DFT results

Formula, Symmetry, System, Method, Remark, Result, experimental value
Ca2Zn2SiGa, #187, -, DFT-PBEsol, -, product of resistivity and electron mean free path in the ab plane 18.39 10⁻¹⁶ Ω m²; ρλ along the c-axis 13.11 10⁻¹⁶ Ω m²; ν_H 0.188; longitudinal sound velocity v_l (polycrystalline) 5.180 km s⁻¹; isotropic aggregate V_S 3.212 km s⁻¹; elastic Debye temperature θ_D 386.1 K, -
Ge2MgSe2Te, #71, -, r2SCAN+rVV10, -, calculated E_g 0.25 eV, -
Sr2CaSnTeSe3, Pm, -, LDA (VWN), doubtful: it includes the strain energy of another functional's geometry, enthalpy of mixing ΔH_mix from the P2/m end members Sr2CaSnTe4 and Sr2CaSnSe4 19.78 meV per atom, -
Cu3Ag, #47, -, SCAN, -, electronic density of states near the Fermi level (within about 0.2 eV) 0.294 states/eV per atom, -
Na4SeS, #123, -, DFT-HSE06, -, calculated E_g 3.24 eV, -
Mo3TiCN, #44, -, SevenNet-0 (machine-learned potential), without LO-TO splitting, highest phonon wavenumber at q = 0 (without LO–TO splitting) 585 cm-1, -
MnSbO2I, #11, -, DFT-r2SCAN, not the ground state, min. optical phonon freq. at Γ (imag. as negative) 39.68 cm-1, -
Ca2AuPd, P4/mmm, -, OFR2, -, formation energy -0.68 eV/atom, -
Mg4SiGe, R-3m, -, DFT (LDA), doubtful: the gap is so narrow that the bands may be crossed or inverted, calculated min. direct gap 0.829 eV, -
MgCu2SnSe4, I-4, +4.5% shear strain between [110] and [001], DFT-r2SCAN, -, E(ε) − E(0) 4.859 meV per atom; shearing stress 1.436 GPa, -
Ga4NP3, P3m1, -, DFT-PBEsol, -, min. optical phonon freq. at Γ (imag. as negative) 62.62 cm-1, -
MnAl, P4/mmm, -, DFT (LDA), -, electronic density of states near the Fermi level (within about 0.2 eV) 1.034 states/eV per atom; average electron speed at the Fermi level 2.764 10⁵ m/s; spin polarisation in the vicinity of the Fermi level -80.99 %; maximum site-projected spin moment 1.727 μ_B, "MnAl (τ, P4/mmm): ordered moment 1.94 μB (for Mn)"
CrRh2, Immm, -, DFT-PBEsol, not the ground state; doubtful; without LO-TO splitting, highest phonon wavenumber at q = 0 (without LO–TO splitting) 240 cm-1, -
Al3In2AsP4, #160, -, DFT-HSE06, -, formation energy -0.54 eV/atom, -
MgCdZnO3, P21/m, -, DFT-HSE06, -, calculated min. direct gap 2.766 eV, -
MgCd2S2Se, Imm2, -, MS-PBEl, -, formation energy -0.86 eV/atom, -
ZnRu2Sc3, #123, -, PET-OMat-S (machine-learned potential), -, isotropic shear modulus μ (Hill approximation) 45.90 GPa; Young's modulus E in the Hill approximation 119.7 GPa; elastic tensor component C11 187.8 GPa; elastic tensor component C12 73.46 GPa; elastic tensor component C13 63.99 GPa; elastic tensor component C33 147.1 GPa, -
PbLu, #63, on the lattice of ScPb, DFT (LDA), -, electronic density of states near the Fermi level (within about 0.2 eV) 0.487 states/eV per atom; average electron speed at the Fermi level 5.301 10⁵ m/s, -
RuLi3, #194, on the lattice of Mg3Ru, PBEsol+SOC, -, magnetic moment per atom 0.28 Bohr magnetons per atom, -
TiGeSi, #22, -, PBEsol+DMFT, -, calculated E_g 0.00 eV, -
CoTi2P, #38, -, SevenNet-0 (machine-learned potential), -, bulk modulus 177 GPa, -
PtAg, Fddd, -, DFT-r2SCAN, -, calculated E_g 0.00 eV, -
Ga2SiSe, #122, +1% biaxial strain in the (100) plane, LDA (VWN), -, calculated min. direct gap 0.701 eV, -
Hf5Pd3, P4/mmm, on the lattice of Hf5Ni3, PBEsol+SOC, -, electronic density of states near the Fermi level (within about 0.2 eV) 0.738 states/eV per atom, -
Sc3Al2GaN6, P3m1, -, DFT-HSE06, -, calculated E_g 3.96 eV, -
chi-Co3W, -, "+3% biaxial strain in the (10-10) plane, other dimensions held", optB88-vdW, -, electronic density of states near the Fermi level (within about 0.2 eV) 0.810 states/eV per atom; spin polarisation in the vicinity of the Fermi level -9.30 %; maximum site-projected spin moment 0.422 μ_B, -
BaSn2Te3, P-3m1, -, DFT-PBEsol, -, harmonic mean of the directional hole effective masses 0.182 mₑ; isotropic shear modulus μ (Hill approximation) 23.04 GPa; Young's modulus E in the Hill approximation 58.15 GPa; elastic tensor component C11 67.85 GPa; elastic tensor component C12 17.65 GPa, -
Rh2Lu2Sb, #71, -, r2SCAN+SOC, -, mean atomic volume 20.1 Å^3/atom, -
SnHf2S4Se2, #8, -, DFT-r2SCAN, -, calculated E_g 0.96 eV, -
Bi5Ti2Se12, #12, -, DFT-HSE06, -, electronic density of states near the Fermi level (within about 0.4 eV) 0.308 states/eV per atom, -
ThSrBr6, #148, -, PET-MAD-S 1.6 (machine-learned potential), -, elastic tensor component C44 12.46 GPa; ν_H 0.215; longitudinal sound velocity v_l (polycrystalline) 2.275 km s⁻¹; isotropic aggregate V_S 1.371 km s⁻¹; elastic Debye temperature θ_D 134.3 K, -
B19 PtTi, -, -, DFT-HSE06, -, min. optical phonon freq. at Γ (imag. as negative) 75.56 cm-1, -